DFT results

amorphous InGaZnO<sub>4</sub>, O atom (bonded to 2 In and 2 Zn; 3.19 Å from the defect) at an O vacancy (charge +2; the missing O was bonded to 1 In and 2 Ga; nearest metals Ga at 1.9 Å, Ga at 2.2 Å, In at 2.3 Å, Zn at 2.8 Å and Zn at 2.9 Å); r2SCAN (remark: such values missed their lab check; a learned potential made the glass); quadrupole coupling C_Q of ¹⁷O: 2.38 MHz; field-gradient asymmetry η: 0.34